r2SCAN+rVV10//rev-vdW-DF2 gives the reaction NiCl2* + SiI3* → NiCl* + SiClI3* on Ni/Si-terminated NiSi(010) (axes b < a < c) (remark: the same calculation in rev-vdW-DF2 missed its lab check; an adsorbate has partly split; a reactant or product has no intact minimum; further bonds break past the saddle) an E_a relative to separately adsorbed reactants of 0.28 eV.

r2SCAN+rVV10//rev-vdW-DF2 predicts that the reaction Ru(chd)(CO)3* + O* → Ru(cyclo[CH2CHCHCHCHCH])(CO)3* + OH* on Ru(10-15) (chd: 1,3-cyclohexadiene) (remark: the same calculation in rev-vdW-DF2 missed its lab check; the barrier may be far too high, as the path may not begin at the reactant's lowest pose) has an E_a relative to separately adsorbed reactants of 1.84 eV.